DFT results

## ordered AlP0.8Sb0.2 (space group Imm2, #44)
DFT-r2SCAN results
remark: without LO-TO splitting
highest-frequency Γ mode without LO–TO splitting: 445 cm⁻¹

## Mo2NbHfN4 (space group P3m1, #156)
DFT-PBEsol results
remark: doubtful
phonon resistivity ρph perpendicular to c at room temperature: 67.33 uOhm cm
phonon-induced electrical resistivity in the c direction at room temperature: 351.2 uOhm cm
electron-phonon coupling parameter: 2.157
electronic mean free path at room temperature: 1.429 nm

## AuV (space group P4/nmm, #129)
DFT-PBEsol results
remark: without LO-TO splitting
highest-frequency Γ mode without LO–TO splitting: 217 cm⁻¹

## Ga5N2Sb3 (space group Imm2, #44)
PET-OMAD-S (machine-learned potential) results
ΔEf: -0.08 eV per atom